| Crystal | Space group | System | Method | Surface energy [J/m^2] |
|---|---|---|---|---|
| VIr₂Al₈ | Immm | (100) slab | r2SCAN | 1.9 |